{"formula": "slab model of the orthorhombic Pca21 ZrO2 (010) surface (free-standing, 6 cation layers)", "case": "c-axis polarization, NH-for-O substitution on both sides of the slab (2 per side, cell area 27 Å²)", "xc": "one-shot HSE06 on r²SCAN+rVV10 orbitals and geometries", "remark": "not checked against measurements; the bare film is only metastable", "energy change from the bare film (per O replaced by NH, taking up NH3 and giving off H2O, negative if favorable) [eV]": 0.839}
{"formula": "slab model of the orthorhombic Pca21 HfO2 (010) surface (free-standing, 4 cation layers)", "case": "polar axis: c, surface substitution: one O by 2 F, substitutions per face: 2, cell area: 26 Å²", "xc": "PBEsol on r²SCAN+rVV10 geometries", "remark": "not checked against measurements; the bare film is only metastable; it may have no barrier to the lower form; only metastable", "energy change from the bare film (per O replaced by 2 F, taking up HF and giving off H2O, negative if favorable) [eV]": -2.284}
{"formula": "a free-standing (101) film of 5 cation layers cut from tetragonal (P42/nmc) Hf0.5Zr0.5O2", "case": "indexed on a 3.6 × 3.6 × 5.2 Å cell, Hf and Zr in alternate planes, with 1 × (O replaced by 2 Cl) on each face per 45 Å² cell", "xc": "one-shot HSE06 on r²SCAN+rVV10 orbitals and geometries", "remark": "not checked against measurements; the bare film is only metastable", "energy change from the bare film (per O replaced by 2 Cl, taking up HCl and giving off H2O, negative if favorable) [eV]": -2.025, "change in ionisation energy from the bare film (from the bulk band edge, mean of both faces) [eV]": 1.09}